Calculations on Pt2Si on Si(111), with segregated Ga with r²SCAN yield an interface energy of 0.49 J/m².

With r²SCAN, we obtain for Si(100) contacted by TiSi, with O segregated at the interface an interface energy of 0.76 J/m².

With r²SCAN, we obtain for InP(100) contacted by α-FeSi<sub>2</sub> an interface energy of 1.74 J/m².

Calculations on Ge(100) contacted by Au<sub>3</sub>In with r²SCAN yield an interface energy of 0.40 J/m².

Calculations on AlGaSb<sub>2</sub>(110) contacted by MoSi<sub>2</sub> with r²SCAN yield an interface energy of 1.60 J/m².

With r²SCAN, we obtain for Si(110) contacted by Y<sub>3</sub>Si<sub>5</sub>, with S segregated at the interface an interface energy of 0.49 J/m².

Calculations on 6H-SiC(0001) contacted by Mg<sub>2</sub>Au with r²SCAN yield an interface energy of 1.62 J/m².

Calculations on AlGaN<sub>2</sub>(10-10) contacted by VZn<sub>3</sub> with r²SCAN yield an interface energy of 1.57 J/m².

With r²SCAN, we obtain for CdZnTe<sub>2</sub>(110) contacted by VSi<sub>2</sub> an interface energy of 1.57 J/m².

With r²SCAN, we obtain for TiRe on 4H-SiC(000-1) an interface energy of 2.10 J/m².

With r²SCAN, we obtain for Ge(100) contacted by Ca<sub>5</sub>Si<sub>3</sub> an interface energy of -0.13 J/m².

With r²SCAN, we obtain for 3C-SiC(100) contacted by ScNi<sub>2</sub> an interface energy of 1.52 J/m².

Calculations on Ge(100) contacted by AuIn<sub>2</sub> with r²SCAN yield an interface energy of 0.71 J/m².

With r²SCAN, we obtain for 4H-SiC(000-1) contacted by Mg<sub>2</sub>Er an interface energy of 1.03 J/m².

Calculations on Ga<sub>2</sub>AsSb(001) contacted by Mo with r²SCAN yield an interface energy of 1.23 J/m².

With r²SCAN, we obtain for WC on Si(110) an interface energy of 2.31 J/m².

Calculations on HfGa3 on ZnSe(110) with r²SCAN yield an interface energy of 0.80 J/m².

Calculations on Ca2N on c-BN(110) with r²SCAN yield an interface energy of 2.50 J/m².

Calculations on 3C-SiC(100) contacted by TiAl<sub>2</sub> with r²SCAN yield an interface energy of 2.24 J/m².

With r²SCAN, we obtain for Ga<sub>2</sub>AsP(001) contacted by PdTe<sub>2</sub> an interface energy of 0.45 J/m².

With r²SCAN, we obtain for Si(111) contacted by V<sub>3</sub>Rh an interface energy of -0.37 J/m².

Calculations on AlGaN<sub>2</sub>(000-1) contacted by CaMg<sub>2</sub> with r²SCAN yield an interface energy of 0.36 J/m².

With r²SCAN, we obtain for GaN(000-1) contacted by ZrNi an interface energy of -0.45 J/m².

Calculations on AlN(000-1) contacted by Yb<sub>3</sub>Si<sub>5</sub> with r²SCAN yield an interface energy of 1.74 J/m².